Simulation summary

crystal & symmetry & case & theory & surface energy γ [J/m^2] \\
\hline
cubic NiIrP & #216 & (110) surface, ISPIN = 1 & r2SCAN & 1.62 \\
rhombohedral Hf$_3$ZrC$_2$ & #166 & (0001) surface & r2SCAN & 1.79 \\
monoclinic Pr$_2$CuSi$_2$ & #12 & (11$\bar{3}$) surface & r2SCAN & 1.05 \\
T2-Mo$_5$SiB$_2$ & - & (103) surface & r2SCAN & 3.05 \\
tetragonal Nb$_3$Al$_2$ & #127 & (201) surface & r2SCAN & 2.46 \\
cubic Mn$_7$Fe & #225 & (100) surface & r2SCAN & 1.95 \\
tetragonal ErCoC & #131 & (102) surface & r2SCAN & 2.03 \\
Sr3Lu4O9 & R3 & (02-27) surface & r2SCAN & 1.25 \\
cubic EuY$_2$O$_4$ & #227 & (111) surface & r2SCAN & 1.18 \\
P2-type NaCoO$_2$ & - & (10$\bar{1}$0) surface, ISPIN = 1 & r2SCAN+U & 1.43 \\
rhombohedral Sc$_3$Fe$_7$B$_2$ & #166 & (10$\bar{1}$4) surface & r2SCAN & 2.42 \\
monoclinic Co$_3$Pd$_8$ & #12 & (112) surface & r2SCAN & 1.68 \\
LaNi3In6 & Pmmn & (011) surface, no spin & r2SCAN & 1.01 \\
orthorhombic Zr$_6$ON$_2$ & #58 & (113) surface & r2SCAN & 1.83 \\
tetragonal Fe$_{13}$Ir$_3$ & #123 & (112) surface & r2SCAN & 2.68 \\
monoclinic Cu$_2$In$_2$TeS$_3$ & #5 & (110) surface & r2SCAN & 0.42 \\